DFT results

the reaction CCHCHCHC* → CHCHC* + CHC* on Rh(211) precovered with 5.6 O per nm², 1.07 nm² cell by harmonic transition-state theory on RPBE//rev-vdW-DF2 (remark: the layer rearranges into a higher form than its reference, and a lower one may exist; the search may have missed a lower arrangement of the layer) → base-10 logarithm of the forward reaction rate constant in s⁻¹ at 200 °C -3.6, base-10 logarithm of the forward reaction rate constant in s⁻¹ at 300 °C -0.6, base-10 logarithm of the forward reaction rate constant in s⁻¹ at 400 °C 1.5, log10 of the reverse rate constant in s⁻¹ at 300 °C, per site at unit coverages 3.7
reaction Ru(Me-amd)2(CO)2* → Ru(Me-amd)2(CO)* + CO* on Ru(10-15) precovered with 1.8 Me-amd per nm², 1.69 nm² cell, Me-amd: N,N'-dimethylacetamidinate by harmonic transition-state theory on RPBE//rev-vdW-DF2 (remark: may be too fast, as any rise to the separated fragments isn't counted; the reactant is unbound in this method, so this means little) → base-10 logarithm of the forward reaction rate constant in s⁻¹ at 200 °C 5.3, base-10 logarithm of the forward reaction rate constant in s⁻¹ at 300 °C 6.6, base-10 logarithm of the forward reaction rate constant in s⁻¹ at 400 °C 7.5